Compound & Case & Theory & Remark & Energy change on desorption of the etch product [eV] \\
\hline
uncovered amorphous HfO$_{2}$ surface & reaction Hf(HCOO)4* + 4 H* (on O) → Hf vacancy holding 4 H + Hf(HCOO)4(g) at a top Hf atom (originally bonded to 5 O), 1.19 nm² cell & rev-vdW-DF2//r²SCAN+rVV10 & not checked against measurements; a state may be metastable; one patch of a glass that a learned potential made & 3.18 \\
α-Al$_{2}$O$_{3}$(0001) slab with a fluorinated surface holding 15.3 F per nm² & reaction Al(CH3CN)* + 3 F* → Al vacancy + AlF3(CH3CN)(g) at a top Al atom (originally bonded to 3 O and 3 F), 1.37 nm² cell & ωB97M-V//r²SCAN+rVV10 & not checked against measurements; a state may be metastable & 2.19 \\
HfF4(100) with one added HfF4 unit & reaction HfCl4* → HfCl4(g) at the added Hf atom (originally bonded to 6 F), 1.52 nm² cell & rev-vdW-DF2//r²SCAN+rVV10 & not checked against measurements; a state may be metastable & 1.08 \\
amorphous AlF3 & reaction Al(CH3)3* → Al vacancy + Al(CH3)3(g) at a top Al atom (originally bonded to 5 F), 1.39 nm² cell & r²SCAN+rVV10 & not checked against measurements; a state may be metastable; one site of one small amorphous model & 2.34 \\
fluorinated (10-10) facet of wurtzite-phase ZnO carrying 11.9 F per square nanometre & reaction Zn(DME)* + 2 F* → Zn vacancy + ZnF2(DME)(g) (DME = 1,2-dimethoxyethane) at a top Zn atom (originally bonded to 4 F and 1 O), 1.34 nm² cell & ωB97M-V//r²SCAN+rVV10 & not checked against measurements; the surface is metastable, as it has a lower form & 2.91 \\
bare (010) surface of β-Ga$_{2}$O$_{3}$ & reaction Ga(hfac)3* + 3 H* (on O) → Ga vacancy holding 3 H + Ga(hfac)3(g) at a top Ga atom (originally bonded to 3 O), 1.37 nm² cell & HSE06-D3(BJ)//r²SCAN+rVV10 & not checked against measurements; crowded by its periodic images; the surface is metastable, as it has a lower form & 3.33 \\
β-ZrF$_{4}$(100) surface & reaction Zr(CO)* + 4 F* → Zr vacancy + ZrF4(CO)(g) at a top Zr atom (originally bonded to 6 F), 1.54 nm² cell & HSE06-D3(BJ)//r²SCAN+rVV10 & not checked against measurements & 3.22 \\